crystal  space group  case  method  remark  result
intermetallic YAu$_4$  C2/m, #12  (001) face, 9.4 Å thick film  r²SCAN+SOC  -  density of states N(E) averaged over approximately E$_F$ ± 0.2 eV 0.344 states/eV per atom
InSbSnS  R3m, #160  (11$\bar{2}$0) face, 9.5 Å thick film  LDA  doubtful: it includes the strain energy of another functional's geometry  surface formation energy 0.4 J/m²